Within DFT (r2SCAN), B2 Fe5 Si1 W2 [P4/mbm, #127] is found to have a shortest Fe–B bond length of 2.04 Å, a shortest Fe–Si bond length of 2.36 Å and a shortest W–B bond length of 2.42 Å.